First-principles data

With a collision-limit estimate on ωB97M-V//PBE0-D3(BJ), we obtain for the gas-phase reaction YCp2Me → YCp2 + Me (remark: not checked against measurements) an upper bound on log10(k∞/s⁻¹) at 200 °C of -15.2, an upper bound on log10(k∞/s⁻¹) at 300 °C of -9.5 and an upper bound on log10(k∞/s⁻¹) at 400 °C of -5.5.
With a collision-limit estimate on r2SCAN-D4//PBE0-D3(BJ), we obtain for the gas-phase reaction Se(OH) → Se + OH (remark: not checked against measurements) an upper bound on log10(k∞/s⁻¹) at 200 °C of -14.8, an upper bound on log10(k∞/s⁻¹) at 300 °C of -9.5 and an upper bound on log10(k∞/s⁻¹) at 400 °C of -5.8.